Computed values

* Ti3Al(0001)/BaMgF4(010): r²SCAN+rVV10 with HSE06 band edges (remark: this method failed a lab check: a barrier's change between two metals on one substrate) E_c − E_F at the interface 1.85 eV, E_F − E_v at the interface 7.62 eV